## WMoN2 (space group P63/mmc)
PET-MAD-S 1.6 (machine-learned potential) results
lowest Γ-point phonon frequency excluding acoustic modes (imaginary reported as negative): 89.35 cm-1